DFT results

At the harmonic transition-state theory on optB88-vdW//rev-vdW-DF2 level, the reaction SiCl3N(C(CH3)(NCH3))(CH3)* → SiCl2N(C(CH3)(NCH3))(CH3)* + Cl* on Co/Si-terminated CoSi2(110) (remark: the same calculation in rev-vdW-DF2 missed its lab check on barriers; a lower, chelated state may have been missed; the saddle is mainly another motion than the bond's breaking) shows a log10 of the forward rate constant in s⁻¹ (200 °C) of 6.6, a log10 of the forward rate constant in s⁻¹ (300 °C) of 7.5 and a log10 of the forward rate constant in s⁻¹ (400 °C) of 8.1. According to harmonic transition-state theory on RPBE//rev-vdW-DF2, the reaction Mo(CH2CHCH2)Cp(CO)2* → Mo(CH2CCH2)Cp(CO)2* + H* on Mo(321) precovered with 10.8 NH per nm² (1.67 nm² surface supercell) (remark: an adsorbed state may be short-lived; it may split as it lands; may be too fast, as any rise to the separated fragments isn't counted; the reactant is unbound in this method, so this means little) has a log10 of the forward rate constant in s⁻¹ (200 °C) of -2.5, a log10 of the forward rate constant in s⁻¹ (300 °C) of 0.1 and a log10 of the forward rate constant in s⁻¹ (400 °C) of 1.9. At the harmonic transition-state theory on r2SCAN+rVV10//rev-vdW-DF2 level, CH<sub>2</sub>C(C)CH* → CH<sub>2</sub>CC* + CH* on D0₂₃ ZrAl<sub>3</sub>(110) (Al-terminated) (remark: the same calculation in rev-vdW-DF2 missed its lab check on barriers) shows a log10 of the forward rate constant in s⁻¹ (200 °C) of -2.0, a log10 of the forward rate constant in s⁻¹ (300 °C) of 0.8, a log10 of the forward rate constant in s⁻¹ (400 °C) of 2.8 and a log10 of the backward rate constant in s⁻¹ (300 °C, per site at unit coverages) of 2.7. According to harmonic transition-state theory on rev-vdW-DF2, the reaction IrCl3* + Si* → IrCl2* + SiCl* on Si-terminated IrSi(011) (axes b < a < c) precovered with 7.6 Si per nm² (1.57 nm² surface supercell) (remark: this method missed its lab check on clean surfaces' barriers; an adsorbed state may be short-lived; it may split as it lands; the surface itself rearranges; may be too fast, as any rise to the separated fragments isn't counted) has a log10 of the forward rate constant in s⁻¹ (200 °C, per site at unit coverages) of 3.3, a log10 of the forward rate constant in s⁻¹ (300 °C, per site at unit coverages) of 5.0 and a log10 of the forward rate constant in s⁻¹ (400 °C, per site at unit coverages) of 6.2. At the harmonic transition-state theory on RPBE//rev-vdW-DF2 level, the reaction Ni(CH2CHCH2)(Cp)* → Ni(Cp)* + CH2CHCH2* on Ni-terminated δ-Ni2Si(100) (axes b < a < c) (remark: an adsorbate's ring lies on the surface, and has nearly left its metal; the saddle is mainly another motion than the bond's breaking) shows a log10 of the forward rate constant in s⁻¹ (200 °C) of 11.4, a log10 of the forward rate constant in s⁻¹ (300 °C) of 11.7 and a log10 of the forward rate constant in s⁻¹ (400 °C) of 11.9. At the harmonic transition-state theory on r2SCAN+rVV10//rev-vdW-DF2 level, the reaction Ir(Me-amd)(CO)2* → Ir(Me-amd)(CO)* + CO* on Ir(111) precovered with 5.6 CO per nm² (1.61 nm² cell, Me-amd: N,N'-dimethylacetamidinate) (remark: the same calculation in rev-vdW-DF2 missed its lab check on clean surfaces' barriers; the barrier may be too high, as the path starts above the reactants' lowest state; may be too fast, as any rise to the separated fragments isn't counted) shows a log10 of the forward rate constant in s⁻¹ (200 °C) of 10.2, a log10 of the forward rate constant in s⁻¹ (300 °C) of 10.7, a log10 of the forward rate constant in s⁻¹ (400 °C) of 11.1 and a log10 of the reaction probability per collision from the gas (300 °C, if the layer doesn't block it) of 0.0. At the harmonic transition-state theory on r2SCAN+rVV10//rev-vdW-DF2 level, SiCH3* → CH3* + Si* on the (110) face of Mo5Si3 terminated by Si (remark: the same calculation in rev-vdW-DF2 missed its lab check on barriers; a much lower path may exist) shows a log10 of the forward rate constant in s⁻¹ (200 °C) of -4.6, a log10 of the forward rate constant in s⁻¹ (300 °C) of -1.7, a log10 of the forward rate constant in s⁻¹ (400 °C) of 0.4 and a log10 of the backward rate constant in s⁻¹ (300 °C, per site at unit coverages) of 4.1. According to harmonic transition-state theory on RPBE//rev-vdW-DF2, the step Al(N,N'-dimethylacetamidinate)(C<sub>2</sub>H<sub>5</sub>)* → Al(C<sub>2</sub>H<sub>5</sub>)* + N,N'-dimethylacetamidinate* on Al-terminated Ni<sub>2</sub>Al<sub>3</sub>(10-11) (Me-amd: N,N'-dimethylacetamidinate) (remark: DFT didn't follow the whole path) has a log10 of the forward rate constant in s⁻¹ (200 °C) of 4.5, a log10 of the forward rate constant in s⁻¹ (300 °C) of 6.1, a log10 of the forward rate constant in s⁻¹ (400 °C) of 7.2 and a log10 of the backward rate constant in s⁻¹ (300 °C, per site at unit coverages) of 0.2. According to harmonic transition-state theory on r2SCAN+rVV10//rev-vdW-DF2, the reaction HfHCp(NH)Cl* → HfCp(NH)Cl* + H* on Hf/N-terminated HfN(100) (remark: the same calculation in rev-vdW-DF2 missed its lab check on barriers) has a log10 of the forward rate constant in s⁻¹ (200 °C) of 5.5, a log10 of the forward rate constant in s⁻¹ (300 °C) of 6.8, a log10 of the forward rate constant in s⁻¹ (400 °C) of 7.8 and a log10 of the backward rate constant in s⁻¹ (300 °C, per site at unit coverages) of 10.1. At the harmonic transition-state theory on RPBE//rev-vdW-DF2 level, the reaction (CH3)2NNH2* → N(CH3)2* + NH2* on Ru(0001) precovered with 2.0 CH2CHCHCH2 per nm² (1.02 nm² cell) (remark: may be too fast, as any rise to the separated fragments isn't counted; the reactant is unbound in this method, so this means little) shows a log10 of the forward rate constant in s⁻¹ (200 °C) of 10.6, a log10 of the forward rate constant in s⁻¹ (300 °C) of 11.1 and a log10 of the forward rate constant in s⁻¹ (400 °C) of 11.4. At the harmonic transition-state theory on rev-vdW-DF2 level, the splitting of surface-bound SiH<sub>2</sub>Cl<sub>2</sub> into surface-bound SiH<sub>2</sub>Cl and one chlorine adatom on the Si termination of C54-TiSi<sub>2</sub>(111) precovered with CH<sub>3</sub>CH(CH<sub>3</sub>)O at an areal density of 4.4 nm⁻² (1.36 nm² surface supercell) (remark: this method missed its lab check on clean surfaces' barriers; the surface itself rearranges; the layer rearranges into a lower form than its reference; an adsorbed state may be short-lived; the layer has a lower arrangement that the search missed; counts from the reactant's rearranged layer; the top may be too high, as its layer is in a higher form than the reactant's; the search may have missed a lower arrangement of the layer; getting through the layer probably has a higher barrier) shows a log10 of the forward rate constant in s⁻¹ (200 °C) of -2.3, a log10 of the forward rate constant in s⁻¹ (300 °C) of -0.1 and a log10 of the forward rate constant in s⁻¹ (400 °C) of 1.4. According to harmonic transition-state theory on RPBE//rev-vdW-DF2, the reaction ScCp2Cl* → Sc(cyclo[CCHCHCHCH])CpCl* + H* on Al/Sc-terminated Al3Sc(111) precovered with 10.3 Sc per nm² (2.03 nm² surface supercell) (remark: the program warned about an electronic state; an adsorbed state may be short-lived; it may split as it lands; the surface itself rearranges; may be too fast, as any rise to the separated fragments isn't counted) has a log10 of the forward rate constant in s⁻¹ (200 °C) of 9.1, a log10 of the forward rate constant in s⁻¹ (300 °C) of 9.8 and a log10 of the forward rate constant in s⁻¹ (400 °C) of 10.4. According to harmonic transition-state theory on RPBE//rev-vdW-DF2, the decomposition of surface-bound CHCHCCHCHCHO to surface-bound CHCHCCHCHCO and hydrogen adatom on Rh(100) has a log10 of the forward rate constant in s⁻¹ (200 °C) of 12.2, a log10 of the forward rate constant in s⁻¹ (300 °C) of 12.3, a log10 of the forward rate constant in s⁻¹ (400 °C) of 12.5 and a log10 of the backward rate constant in s⁻¹ (300 °C, per site at unit coverages) of 7.1. According to harmonic transition-state theory on rev-vdW-DF2, the splitting of surface-bound AlCl3 into surface-bound AlCl2 and Cl on the Al/Ni-terminated (110) face of NiAl already carrying 3.2 PF3 adsorbates per square nanometer (0.94 nm² cell) (remark: this method missed its lab check on clean surfaces' barriers; may be too fast, as any rise to the separated fragments isn't counted) has a log10 of the forward rate constant in s⁻¹ (200 °C) of 10.1, a log10 of the forward rate constant in s⁻¹ (300 °C) of 10.6, a log10 of the forward rate constant in s⁻¹ (400 °C) of 11.0 and a log10 of the reaction probability per collision from the gas (300 °C, if the layer doesn't block it) of 0.0. According to harmonic transition-state theory on optB88-vdW//rev-vdW-DF2, the reaction Cu(P(CH3)3)(acac)* → Cu(P(CH3)3)* + acac* on Al-terminated θ-CuAl2(001) precovered with 15.9 Al per nm² (1.83 nm² cell, acac: acetylacetonate) (remark: the same calculation in rev-vdW-DF2 missed its lab check on clean surfaces' barriers; an adsorbed state may be short-lived; the saddle has no imaginary mode on a rigid slab; may be too fast, as any rise to the separated fragments isn't counted) has a log10 of the forward rate constant in s⁻¹ (200 °C) of 13.0, a log10 of the forward rate constant in s⁻¹ (300 °C) of 13.1 and a log10 of the forward rate constant in s⁻¹ (400 °C) of 13.1. At the harmonic transition-state theory on RPBE//rev-vdW-DF2 level, the elementary step Ni(CH<sub>3</sub>N(CH<sub>3</sub>)CH<sub>2</sub>CHN(CH<sub>3</sub>)CH<sub>3</sub>)Cl<sub>2</sub>* → NiCl<sub>2</sub>* + CH<sub>3</sub>N(CH<sub>3</sub>)CH<sub>2</sub>CHN(CH<sub>3</sub>)CH<sub>3</sub>* over the Ni(111) slab (remark: the barrier may be far too high, as the path may not begin at the reactant's lowest pose) shows a log10 of the forward rate constant in s⁻¹ (200 °C) of 2.2, a log10 of the forward rate constant in s⁻¹ (300 °C) of 4.1, a log10 of the forward rate constant in s⁻¹ (400 °C) of 5.4 and a log10 of the backward rate constant in s⁻¹ (300 °C, per site at unit coverages) of 5.0. At the harmonic transition-state theory on optB88-vdW//rev-vdW-DF2 level, the reaction SiN(CH3)2* → N(CH3)2* + Si* on Ni/Si-terminated NiSi(010) (axes b < a < c) (remark: the same calculation in rev-vdW-DF2 missed its lab check on barriers) shows a log10 of the forward rate constant in s⁻¹ (200 °C) of 10.9, a log10 of the forward rate constant in s⁻¹ (300 °C) of 11.4, a log10 of the forward rate constant in s⁻¹ (400 °C) of 11.7 and a log10 of the backward rate constant in s⁻¹ (300 °C, per site at unit coverages) of 12.0. At the harmonic transition-state theory on RPBE//rev-vdW-DF2 level, the conversion of adsorbed AlH(CH3)2F and adsorbed RuF4 into adsorbed Ru(CH3)F4 and adsorbed AlH(CH3)F on Al/Ru-terminated RuAl(110) (remark: only an estimate, as no saddle converged) shows a log10 of the forward rate constant in s⁻¹ (200 °C, per site at unit coverages) of 0.0, a log10 of the forward rate constant in s⁻¹ (300 °C, per site at unit coverages) of 2.2, a log10 of the forward rate constant in s⁻¹ (400 °C, per site at unit coverages) of 3.8 and a log10 of the backward rate constant in s⁻¹ (300 °C, per site at unit coverages) of -2.7. At the harmonic transition-state theory on rev-vdW-DF2 level, Ti(CH<sub>3</sub>)Cl<sub>3</sub>* → TiCl<sub>3</sub>* + CH<sub>3</sub>* on Al<sub>3</sub>Ti(110) with Al termination and a CH<sub>3</sub> precoverage of 7.1 per nm² (1.4 nm² surface supercell) (remark: this method missed its lab check on clean surfaces' barriers; an adsorbed state may be short-lived; the layer has a lower arrangement that the search missed; the saddle has no imaginary mode on a rigid slab; the program warned about an electronic state; the search may have missed a lower arrangement of the layer; the layer is metastable; a lower path may have been missed; may be too fast, as any rise to the separated fragments isn't counted) shows a log10 of the forward rate constant in s⁻¹ (200 °C) of -2.5, a log10 of the forward rate constant in s⁻¹ (300 °C) of 0.0 and a log10 of the forward rate constant in s⁻¹ (400 °C) of 1.8. According to harmonic transition-state theory on r2SCAN+rVV10//rev-vdW-DF2, the surface reaction WOF<sub>4</sub>_ad → WOF<sub>3</sub>_ad + F_ad on Si-terminated WSi<sub>2</sub>(112) (tetragonal phase) in the presence of 12.1 coadsorbed O per nm² (1.24 nm² surface supercell) (remark: the same calculation in rev-vdW-DF2 missed its lab check on clean surfaces' barriers; the surface itself rearranges; an adsorbed state may be short-lived; it may split as it lands; the barrier may be too high, as the path starts above the reactants' lowest state; the layer rearranges into a higher form than its reference, and a lower one may exist; may include a further rebuilding of the surface; DFT didn't follow the whole path; an earlier saddle may be higher) has a log10 of the forward rate constant in s⁻¹ (200 °C) of 9.4, a log10 of the forward rate constant in s⁻¹ (300 °C) of 10.0 and a log10 of the forward rate constant in s⁻¹ (400 °C) of 10.4. According to harmonic transition-state theory on optB88-vdW//rev-vdW-DF2, the formation of Co(PF<sub>3</sub>)<sub>4</sub>* and H* from CoH(PF<sub>3</sub>)<sub>4</sub>* on the Co/Si-terminated CoSi(100) slab with Cl preadsorbed at an areal density of 6.4 nm⁻² (1.56 nm² surface supercell) (remark: the same calculation in rev-vdW-DF2 missed its lab check on clean surfaces' barriers; may be too fast, as any rise to the separated fragments isn't counted) has a log10 of the forward rate constant in s⁻¹ (200 °C) of 0.6, a log10 of the forward rate constant in s⁻¹ (300 °C) of 2.5, a log10 of the forward rate constant in s⁻¹ (400 °C) of 3.8 and a log10 of the reaction probability per collision from the gas (300 °C, if the layer doesn't block it) of -9.3. At the harmonic transition-state theory on rev-vdW-DF2 level, Si<sub>2</sub>H<sub>6</sub>* → 2 SiH<sub>3</sub>* over Si-terminated Mo<sub>3</sub>Si(110) bearing 3.7 PF<sub>3</sub> per nm² (1.35 nm² surface supercell) (remark: this method missed its lab check on clean surfaces' barriers; the layer rearranges into a higher form than its reference, and a lower one may exist; the saddle is mainly another motion than the bond's breaking) shows a log10 of the forward rate constant in s⁻¹ (200 °C) of 10.9, a log10 of the forward rate constant in s⁻¹ (300 °C) of 11.1, a log10 of the forward rate constant in s⁻¹ (400 °C) of 11.3, a log10 of the backward rate constant in s⁻¹ (300 °C, per site at unit coverages) of 5.9 and a log10 of the reaction probability per collision from the gas (300 °C, if the layer doesn't block it) of 0.0. According to harmonic transition-state theory on RPBE//rev-vdW-DF2, the elementary step CO<sub>2</sub>* → CO* + O* on the Si-terminated ZrSi<sub>2</sub>(021) surface, axes c < a < b has a log10 of the forward rate constant in s⁻¹ (200 °C) of 9.5, a log10 of the forward rate constant in s⁻¹ (300 °C) of 10.1, a log10 of the forward rate constant in s⁻¹ (400 °C) of 10.6, a log10 of the backward rate constant in s⁻¹ (300 °C, per site at unit coverages) of -1.4 and a log10 of the reaction probability per collision from the gas (300 °C) of -7.5. At the harmonic transition-state theory on r2SCAN+rVV10//rev-vdW-DF2 level, the reaction SiH3CH3* → SiH2CH3* + H* on Si-terminated MnP-type RhSi(011) (axes b < a < c) precovered with 4.4 PF3 per nm² (1.58 nm² surface supercell) (remark: the same calculation in rev-vdW-DF2 missed its lab check on clean surfaces' barriers) shows a log10 of the forward rate constant in s⁻¹ (200 °C) of 11.6, a log10 of the forward rate constant in s⁻¹ (300 °C) of 11.5, a log10 of the forward rate constant in s⁻¹ (400 °C) of 11.3 and a log10 of the backward rate constant in s⁻¹ (300 °C, per site at unit coverages) of 6.7. At the harmonic transition-state theory on optB88-vdW//rev-vdW-DF2 level, the reaction H2O* → OH* + H* on Si/Ti-terminated Ti5Si3(0001) (remark: the same calculation in rev-vdW-DF2 missed its lab check on barriers; the program warned about an electronic state) shows a log10 of the forward rate constant in s⁻¹ (200 °C) of 10.7, a log10 of the forward rate constant in s⁻¹ (300 °C) of 11.0, a log10 of the forward rate constant in s⁻¹ (400 °C) of 11.2, a log10 of the backward rate constant in s⁻¹ (300 °C, per site at unit coverages) of -13.4 and a log10 of the reaction probability per collision from the gas (300 °C) of 0.0. According to harmonic transition-state theory on optB88-vdW//rev-vdW-DF2, the step RuO<sub>4</sub>* → RuO<sub>3</sub>* + O* on O-precovered CsCl-type RuSi(110) (Ru/Si termination, 12.3 O nm⁻²) (0.97 nm² surface supercell) (remark: the same calculation in rev-vdW-DF2 missed its lab check on clean surfaces' barriers; the surface itself rearranges; the layer rearranges into a higher form than its reference, and a lower one may exist; an adsorbed state may be short-lived; the layer has a lower arrangement that the search missed; the barrier may be too high, as the path starts above the reactants' lowest state; the search may have missed a lower arrangement of the layer; may include a further rebuilding of the surface; an earlier saddle may be higher; may be too fast, as any rise to the separated fragments isn't counted) has a log10 of the forward rate constant in s⁻¹ (200 °C) of 6.0, a log10 of the forward rate constant in s⁻¹ (300 °C) of 7.2 and a log10 of the forward rate constant in s⁻¹ (400 °C) of 8.0. According to harmonic transition-state theory on r2SCAN+rVV10//rev-vdW-DF2, Br loss from SiBr<sub>2</sub>N(CH<sub>3</sub>)<sub>2</sub>* to give SiBrN(CH<sub>3</sub>)<sub>2</sub>* and Br* on the Si-terminated (210) facet of HfSi (axis convention b < c < a) (remark: the same calculation in rev-vdW-DF2 missed its lab check on barriers; a bond is so stretched that an adsorbate may be little more than its pieces; no saddle was found on the path) has a log10 of the forward rate constant in s⁻¹ (200 °C) of 13.0, a log10 of the forward rate constant in s⁻¹ (300 °C) of 13.0 and a log10 of the forward rate constant in s⁻¹ (400 °C) of 13.1. According to harmonic transition-state theory on r2SCAN+rVV10//rev-vdW-DF2, the surface reaction CH<sub>3</sub>C(C)NC(CH<sub>2</sub>)NC(CH<sub>2</sub>)CH<sub>2</sub>* → CH<sub>3</sub>C(C)NCCH<sub>2</sub>* + CH<sub>2</sub>C(CH<sub>2</sub>)N* on η2 CuAl(001) (Al/Cu termination, b < c < a setting) (remark: the same calculation in rev-vdW-DF2 missed its lab check on barriers) has a log10 of the forward rate constant in s⁻¹ (200 °C) of 0.2, a log10 of the forward rate constant in s⁻¹ (300 °C) of 2.6, a log10 of the forward rate constant in s⁻¹ (400 °C) of 4.3 and a log10 of the backward rate constant in s⁻¹ (300 °C, per site at unit coverages) of -2.7. According to harmonic transition-state theory on rev-vdW-DF2, the reaction AlCpCl* → AlCl* + (Cp)* on Al/Ir-terminated IrAl(110) (remark: this method missed its lab check on barriers; an adsorbate's ring lies on the surface, and has nearly left its metal) has a log10 of the forward rate constant in s⁻¹ (200 °C) of 8.7, a log10 of the forward rate constant in s⁻¹ (300 °C) of 9.6 and a log10 of the forward rate constant in s⁻¹ (400 °C) of 10.2. At the harmonic transition-state theory on rev-vdW-DF2 level, SiFCH<sub>3</sub>* → CH<sub>3</sub>* + SiF* on Pt(111) (remark: this method missed its lab check on barriers) shows a log10 of the forward rate constant in s⁻¹ (200 °C) of 6.4, a log10 of the forward rate constant in s⁻¹ (300 °C) of 7.4, a log10 of the forward rate constant in s⁻¹ (400 °C) of 8.1 and a log10 of the backward rate constant in s⁻¹ (300 °C, per site at unit coverages) of 5.2. According to harmonic transition-state theory on r2SCAN+rVV10//rev-vdW-DF2, the reaction Pt(PF3)* → Pt* + PF3* on Si-terminated PtSi(011) (axes b < a < c) precovered with 12.7 Pt per nm² (1.58 nm² surface supercell) (remark: the same calculation in rev-vdW-DF2 missed its lab check on clean surfaces' barriers; the surface itself rearranges; the layer rearranges into a lower form than its reference; an adsorbed state may be short-lived; the layer has a lower arrangement that the search missed; the barrier may be far too high, as the path may not begin at the reactant's lowest pose; counts from the reactant's rearranged layer; the top may be too high, as its layer is in a higher form than the reactant's; the layer is metastable; only an estimate, as no saddle converged) has a log10 of the forward rate constant in s⁻¹ (200 °C) of 7.6, a log10 of the forward rate constant in s⁻¹ (300 °C) of 8.3 and a log10 of the forward rate constant in s⁻¹ (400 °C) of 8.9. According to harmonic transition-state theory on rev-vdW-DF2, the elementary step AlHI* → AlI* + H* on the Al-terminated (110) surface of γ-TiAl (remark: this method missed its lab check on barriers; no saddle, as the path falls straight to the products) has a log10 of the forward rate constant in s⁻¹ (200 °C) of 11.3, a log10 of the forward rate constant in s⁻¹ (300 °C) of 11.5, a log10 of the forward rate constant in s⁻¹ (400 °C) of 11.7 and a log10 of the backward rate constant in s⁻¹ (300 °C, per site at unit coverages) of 6.9.